Calculated properties

Compound, Symmetry, Case, Functional, Remark, ΔE_sub [eV]
ZrTeS4, "Pmn21, no. 31", "As_S center (site 1 of 4), 1 out of 16", rev-vdW-DF2, -, 2.2
Cu2ZnSiS4, "Pmn21, no. 31", "Ge_Si center, 1 out of 4", PBEsol, -, 0.9
Sn3GeSi10, "Cm, no. 8", "Ga_Si center (site 9 of 10), 1 out of 50", r2SCAN+SOC, doubtful: it includes the strain energy of another functional's geometry, -0.2
LaCoGe3, I4mm, "Sn substituting for Ge (5-fold site), 1 in 15", SG4, doubtful: it includes the strain energy of another functional's geometry, 0.6
Mo3SnS7Te, P3m1, "V substituting for Mo (site 1 of 3), 1 in 9", r2SCAN, doubtful: it includes the strain energy of another functional's geometry, -0.1
BaPtZn, "P63/mmc, no. 194", "Al_Zn center, 1 out of 12", optB88-vdW, doubtful: it includes the strain energy of another functional's geometry, -0.3
Hf2ZrS3Se3, "R3, no. 146", "Bi_Zr center, 1 out of 4", rVV10, -, 4.1
Cd3ZnSe2Te2, "Pm, no. 6", "Cu_Cd center (site 2 of 3), 1 out of 12", PET-MAD-S 1.6 (machine-learned potential), -, 1.4
Y2Sc6O, "Fm-3m, no. 225", "Hf_Y center, 1 out of 8", r2SCAN, -, -0.1
A15 Mo3Pt, "Pm-3n, no. 223", "W_Mo center, 1 out of 24", rev-vdW-DF2, doubtful: it includes the strain energy of another functional's geometry, 0.1
Y4O, "Pm-3m, no. 221", "F_O center, 1 out of 8", vdW-DF, doubtful: it includes the strain energy of another functional's geometry, 0.6
Hf3Si2, "P4/mbm, no. 127", "In_Si center, 1 out of 12", HSE06, -, 2.4
Ru2Al3, I4/mmm, "Ni substituting for Al (next to 9 Al and 5 Ru), 1 in 27", r2SCAN, -, 1.8
Cs2Li3Br5, C2/m, "S substituting for Br (4-fold site), 1 in 15", HSE06, -, 2.7
Mg5Si3, "I4/mcm, no. 140", "Zn_Mg center (5-fold site), 1 out of 40", r2SCAN, "doubtful: the cells may differ in a second way, such as a distortion that only some of them made, so their differences needn't come from the stated change", 0.7
Sr8Bi4OF2, "I4/mmm, no. 139", "Sn_Bi center (14-fold site), 1 out of 8", r2SCAN+D3(BJ), -, 1.6
MnGaGe, "P4/nmm, no. 129", "Cd_Ge center, 1 out of 8", SOGGA11, doubtful: it includes the strain energy of another functional's geometry, 1.0
TaNbMo2, P4/mmm, "Zr substituting for Ta, 1 in 8", r2SCAN+SOC, -, 0.7
Cd4Zn4S7Se, P3m1, "In substituting for Zn (site 3 of 4), 1 in 12", r2SCAN+rVV10, doubtful: it includes the strain energy of another functional's geometry, 1.4
MnSb2Te4, "P-1, no. 2", "In_Mn center (site 2 of 2), 1 out of 4", MACE-MPA-0 (machine-learned potential), not the ground state, -0.2
InGa3AsSb3, "Pm, no. 6", "Ge_Sb center (site 2 of 3), 1 out of 12", PBEsol, -, 0.3
BaLaPd2Ga2, "P-3m1, no. 164", "Co_Pd center, 1 out of 8", r2SCAN, -, 1.7
PtS, "P42/mmc, no. 131", "Be_Pt center, 1 out of 16", r2SCAN, -, 0.0
Mo3B2, "P4/mbm, no. 127", "Cr_Mo center (12-fold site), 1 out of 18", PBEsol, -, -0.2